## Zn6S5Se in P-4m2
PBEsol results
volume: 19.7 Å³/atom